Within GGA-PBEsol, cubic Ti3MnCr4 in Im-3m, No. 229 is found to have a crystal density of 6.726 g/cc, an average nearest-neighbor distance ⟨dNN⟩ of 2.535 angstrom, an a of 5.855 angstrom, a mean Cr–neighbor distance (8 nearest neighbors) of 2.535 angstrom and a mean Mn–neighbor distance (8 nearest neighbors) of 2.535 angstrom.

Within GGA-PBEsol, tetragonal ScCoPt2 in P4/mmm, No. 123 is found to have a crystal density of 14.13 g/cc, an average nearest-neighbor distance ⟨dNN⟩ of 2.729 angstrom and a mean Co–neighbor distance (12 nearest neighbors) of 2.738 angstrom.

Within r²SCAN+D3(BJ), monoclinic BaBi2O4 in C2/m, No. 12 is found to have a crystal density of 7.751 g/cc, an average nearest-neighbor distance ⟨dNN⟩ of 2.153 angstrom, an a of 19.61 angstrom, a unit-cell parameter b of 4.432 angstrom, a c of 6.107 angstrom and a conventional unit cell angle β of 91.73 deg.

Within HSE, triclinic InGa3Se4Te4 in P1, No. 1 is found to have a crystal density of 5.443 g/cc, an average nearest-neighbor distance ⟨dNN⟩ of 2.509 angstrom, an a of 7.189 angstrom, a unit-cell parameter b of 7.623 angstrom, a c of 8.051 angstrom and a mean Ga–neighbor distance (4 nearest neighbors) of 2.575 angstrom.

Within GGA-PBEsol, CdIn2Sn6 in Immm is found to have a crystal density of 7.590 g/cc, an average nearest-neighbor distance ⟨dNN⟩ of 3.273 angstrom, an a of 4.588 angstrom, a unit-cell parameter b of 10.01 angstrom, a c of 10.05 angstrom and a mean In–neighbor distance (12 nearest neighbors) of 3.322 angstrom.

Within r²SCAN, orthorhombic ScAlInTe4 in Imma, No. 74 is found to have a crystal density of 5.264 g/cc, an average nearest-neighbor distance ⟨dNN⟩ of 2.746 angstrom, an a of 8.394 angstrom, a unit-cell parameter b of 8.559 angstrom, a c of 12.24 angstrom and a mean In–neighbor distance (4 nearest neighbors) of 3.021 angstrom.

Within r²SCAN, monoclinic Mg10Ag12CdPb in C2/m, No. 12 is found to have a crystal density of 6.942 g/cc, an average nearest-neighbor distance ⟨dNN⟩ of 2.817 angstrom, a mean Pb–neighbor distance (14 nearest neighbors) of 3.153 angstrom and a mean Cd–neighbor distance (14 nearest neighbors) of 3.078 angstrom.

monoclinic MgPb7Se7S in Cm, No. 8 was studied in r²SCAN, where its crystal density equals 7.612 g/cc, its average nearest-neighbor distance ⟨dNN⟩ equals 2.933 angstrom, its a equals 28.09 angstrom, its unit-cell parameter b equals 4.286 angstrom, its c equals 7.487 angstrom and its conventional unit cell angle β equals 94.76 deg.

Within r²SCAN+rVV10, triclinic MoPt2Se2S3Te in P1, No. 1 is found to have a crystal density of 7.325 g/cc, an average nearest-neighbor distance ⟨dNN⟩ of 2.400 angstrom, an a of 6.074 angstrom, a unit-cell parameter b of 6.231 angstrom, a c of 6.294 angstrom and a mean Se–neighbor distance (3 nearest neighbors) of 2.537 angstrom.

Within r²SCAN, BaSrAu3 in Amm2 is found to have a crystal density of 9.308 g/cc, an average nearest-neighbor distance ⟨dNN⟩ of 3.016 angstrom, an a of 4.696 angstrom, a unit-cell parameter b of 4.217 angstrom, a c of 29.40 angstrom and a mean Ba–neighbor distance (7 nearest neighbors) of 3.372 angstrom.

Within GGA-PBEsol, Y5IrRhO12 in C2 is found to have a crystal density of 6.298 g/cc, an average nearest-neighbor distance ⟨dNN⟩ of 2.105 angstrom, an a of 12.21 angstrom, a unit-cell parameter b of 5.898 angstrom, a c of 7.138 angstrom and a conventional unit cell angle β of 107.1 deg.

K2NaLi3Ni2O4 in C222 was studied in GGA-PBEsol, where its crystal density equals 3.111 g/cc, its average nearest-neighbor distance ⟨dNN⟩ equals 2.072 angstrom, its a equals 5.946 angstrom, its unit-cell parameter b equals 9.156 angstrom, its c equals 5.949 angstrom and its mean Na–neighbor distance (4 nearest neighbors) equals 2.291 angstrom.